DFT results

Crystal	Space group	Method	Remark	Highest zone-center phonon frequency [cm-1]
In2Ga5AlP8	P3m1	PET-MAD-S 1.6 (machine-learned potential)	without LO-TO splitting	453
orthorhombic LiTiNO	Pmmn	DFT (PBEsol)	without LO-TO splitting	638